Crystal; System; Theory; Average Ba–O(carboxyl) bond length [Å]; Average Ba–OH₂ bond length [Å]; Number of hydrogen bonds accepted from the solute by outer-shell water molecules; Total number of HBs accepted from the outer solvating waters
[Ba(C3H3O4)(H2O)8]⁺ in aqueous solution; "capped square antiprismatic, singlet, ligand bound by 1 carboxyl O, protonated at carboxyl O; ligand, in any protonation state: malonate"; B3LYP-D4/C-PCM with 12 explicit outer waters; 2.860; 2.894; 13; 7